Computed values

a-InGaZnO₄, Ga atom (bonded to 4 O; 3.11 Å from the defect) at an O vacancy (charge +2; the missing O was bonded to 2 Ga and 1 Zn; nearest metals Ga at 2.3 Å, Zn at 2.4 Å, Ga at 2.4 Å, Ga at 3.1 Å and In at 3.5 Å) by HSE06 on r²SCAN geometries (remark: such values missed their lab check; a learned potential made the glass; the sign means little, as η is near 1) => ⁷¹Ga quadrupolar coupling constant C_Q -16.0 MHz